{"compound": "amorphous In₃GaZn₂O₈ with an amorphous HfO₂ overlayer", "system": "Sn on In's site with added H (charge +2; 4.4 Å into the amorphous In3GaZn2O8 from the interface; nearest its centre are H at 1.4 Å, Sn at 1.4 Å and O at 1.5 Å) in a stack", "method": "PBEsol on HSE06 geometries", "remark": "atoms' shifts narrowly missed their lab check; one small model of the interface", "initial-state In 3d binding energy shift due to the defect, for a single atom 3.9 Å from the defect centre [eV]": 0.62, "initial-state In 3d binding energy shift due to the defect, for a single atom 4.0 Å from the defect centre [eV]": 0.31, "initial-state O 1s binding energy shift due to the defect, for a single atom 4.3 Å from the defect centre [eV]": 0.38, "initial-state Ga 2p binding energy shift due to the defect, for a single atom 4.3 Å from the defect centre [eV]": 0.32, "initial-state O 1s binding energy shift due to the defect, for a single atom 4.4 Å from the defect centre [eV]": 0.37}